GIPAW in r2SCAN-L, on the structure from r2SCAN predicts that SiPN3 (space group P21) has a ³¹P chemical shift of -26 ppm and an Ω_max(³¹P) of 196 ppm.